| Compound | Space group | System | Functional | Remark | Surface energy γ [J/m2] |
|---|---|---|---|---|---|
| aluminium perrhenate | C2/c, No. 15 | (011) slab | DFT (r2SCAN) | - | 0.29 |
| Gd<sub>2</sub>Mn<sub>2</sub>Ni<sub>5</sub>Cu<sub>3</sub> | Cmcm, No. 63 | (011) slab | DFT (r2SCAN) | - | 1.80 |
| TlLaSe<sub>2</sub> | R-3m, No. 166 | (0001) slab, same orientation, cut at a different position | r2SCAN+rVV10 | may be polar | 0.80 |
| LiCu<sub>3</sub> | Pm-3m, No. 221 | (100) slab | DFT (r2SCAN) | - | 1.34 |
| (O<sub>2</sub>)NbF<sub>6</sub> | Immm, No. 71 | (121) slab | r2SCAN+rVV10 | perhaps lowered by a distortion | 0.11 |
| half-Heusler HfCoBi | - | (111) slab, treated as non-magnetic | DFT (r2SCAN) | may be polar | 1.72 |
| MnCo3 | Cmmm | (201) surface | DFT (r2SCAN) | - | 2.43 |
| ScZr<sub>4</sub>Os<sub>5</sub> | C2/m, No. 12 | (510) slab | DFT (r2SCAN) | - | 2.67 |